Simulation summary

Formula & Symmetry & Theory & Remark & Enthalpy of formation [eV atom⁻¹] \\
\hline
Na2BiOF5 & I4mm, tetragonal & PBEsol & - & -2.00 \\
Zr4NiGe & I422, tetragonal & WC & doubtful: it includes the strain energy of another functional's geometry & -0.53 \\
SiGe & I212121, orthorhombic & r2SCAN & - & 0.01 \\
RaAg2Cl6 & Immm, orthorhombic & PBEsol & - & -1.12 \\
TeSe2 & C2, monoclinic & PET-MAD-S 1.6+D3(BJ) (machine-learned potential) & doubtful: it relaxed to a cell whose proportions differ from the given one's by over 8% & -0.01 \\
TiPtCu2 & P4/mmm, tetragonal & OFR2 & - & -0.30 \\
Fr5HCl4 & I4/m, tetragonal & mBEEF & - & -1.80 \\
Mn3Ag3O4 & R-3m, rhombohedral & HSE06 & not the ground state & -0.59 \\
Sr2CoZnO2Se2 & P3m1, trigonal & r2SCAN & not the ground state & -1.88 \\
Ga2Al4P5As & P3m1 & PBEsol & - & -0.49 \\
Cd4Cu4As3P & I4mm, tetragonal & PET-OMAD-S (machine-learned potential) & - & 0.00 \\
TaMoNiAl & F-43m, cubic & RPA@r2SCAN & - & -0.14 \\